A neutral missing Ni atom (V_Ni) in rock-salt NiO (32-atom host supercell) was studied in PBEsol, where its spin polarisation near the Fermi level equals -15.42 %.